DFT results

Crystal	Symmetry	System	Method	Remark	⁶⁹Ga quadrupolar coupling constant CQ [MHz]	Atomic spin population (Voronoi partitioning) [electrons]
tetragonal rutile stannic oxide	-	gallium-for-tin substitution neighboring a zinc-for-tin substitution, charge -2, spin 1/2, about Cs symmetry, nucleus: Ga with 6 O at 1.93 to 2.09 Å, part of the defect, 2.09 Å from the atom with the most spin	DD-PBE0 on HSE06 geometries	-	-8.29	-0.007
wurtzite GaN	P63mc	Al on Ga's site next to Li on Ga's site, charge 0, spin 1, about C1 symmetry, nucleus: Ga with 4 N at 1.93 to 1.95 Å, 1.95 Å from the atom with the most spin, the lower in isotropic coupling's size of 2 such	r2SCAN on HSE06 geometries	-	11.6	-0.006
β-gallia	-	strontium-for-gallium substitution, charge +2, spin 3/2, on the Ga site with 6 O at a mean 2.00 Å, about Cs symmetry, nucleus: Ga with 4 O at 1.81 to 1.88 Å, 1.88 Å from the atom with the most spin, mean of 2 alike	PBEsol on HSE06 geometries	a lower, rearranged state exists; a state with opposed spins is lower; the ground state is unsure	19.4	-0.001
α-Al2O3	R-3c	Ga on Al's site next to a vacancy of Al, charge 0, spin 3/2, about C1 symmetry, nucleus: Ga with 6 O at 1.87 to 2.06 Å, part of the defect, 2.03 Å from the atom with the most spin	PBEsol on HSE06 geometries	a state with opposed spins is lower; the ground state is unsure	12.8	-0.002